| Formula | Symmetry | System | Functional | Remark | Hole eff. mass (directional harmonic avg.) [m0] |
|---|---|---|---|---|---|
| BaAl2SnO6 | R32 | at 5 GPa | DFT-PBEsol | doubtful: the gap is so narrow that the bands may be inverted | 1.003 |
| ordered MnS₀.₅Se₀.₅ | C222, orthorhombic | - | DFT-PBEsol | doubtful | 1.595 |